Calculated properties

Task: estimate the r2SCAN+rVV10 result for La,F-codoped polar orthorhombic Hf₀.₅Zr₀.₅O₂ (Pca2₁) with La on 3.12% of cation sites and F on 1.56% of anion sites (no applied stress, one quasirandom Zr₁₆Hf₁₅LaO₆₃F supercell, single-domain homogeneous reversal, Pbcm-mediated, O crossing from one side of the cation planes to the other) (remark: this method missed its lab check; real films switch at far lower fields).
Answer: intrinsic coercive field for forward switching, from the steepest slope of the energy path 15.0 MV/cm and intrinsic coercive field for backward switching, from the steepest slope of the energy path 15.0 MV/cm

Q: What does DFT-PBEsol give for polar orthorhombic (Pca21) ZrO2 with N on 3.12% of the anion sites and compensating vacancies on 1.56% of the O sites ((001) film at -2% biaxial strain, Zr32O61N2 cell, uniform polarization reversal with the polar and spacer layers swapping roles) (remark: the same calculation in r2SCAN+rVV10 missed its lab check; real films switch at far lower fields)?
A: The intrinsic coercive field for forward switching, from the steepest slope of the energy path is 9.9 MV/cm and the intrinsic coercive field for backward switching, from the steepest slope of the energy path is 5.9 MV/cm.